Simulation summary

## amorphous gallium-zinc oxide (5:1 Ga:Zn), O atom (bonded to 3 Ga at 1.85 to 1.96 Å), pristine structure from quench run 4
LAK on r2SCAN geometries results
remark: such values missed their lab check; a learned potential made the glass
¹⁷O NMR quadrupolar coupling parameter C_Q: 4.76 MHz

## CH3CH2CH2CH surface species on a Ni2Al3(10-11) slab with aluminum termination
rev-vdW-DF2 results
Bader charge on the adsorbate (net): -1.33 e
change in work function due to adsorption of one adsorbate per 1.21 nm²: 0.08 eV
highest harmonic wavenumber of the adsorbate: 3004 1/cm